formula & symmetry & observed & theory & result \\
\hline
AgRbF2 & Cmcm & - & DD-r2SCANH with spin-orbit coupling & calculated band-gap energy 4.4 eV \\
MnCo3O6 & R3 & - & PBE & ΔEf -1.2 eV atom⁻¹ \\
Rb2K7Cl11 & P2/m & - & PET-MAD, harmonic (on a structure that the potential relaxed and DFT didn't) & minimum optical mode frequency at Γ from a machine-learning force field (MLFF, imaginary modes negative) -27 cm-1; highest Γ-point phonon frequency without LO-TO splitting (machine-learning potential) 388 cm-1; lowest phonon frequency at cell-doubling wavevectors from a machine-learning potential (negative if imaginary) -33 cm-1; largest imaginary phonon frequency from a machine-learning potential (given as negative, 0 if none) -33 cm-1; phonon ω_max (MLIP) 388 cm-1 \\
Ag3Sb & Fm-3m & Ag3Sb (phase not stated): formation enthalpy = -23 kJ/mol, or -0.0596 eV/atom (298 K) & r2SCAN & ΔEf 0.1 eV atom⁻¹ \\